Calculated properties

Calculations on potassium tetrabromoplatinate(II) (K$_{2}$PtBr$_{4}$) (space group No. 123) ((001) in-plane biaxial strain of +1%) with HSE06@PBE yield a calculated smallest valence-to-conduction band gap at the same k-point of 2.779 eV.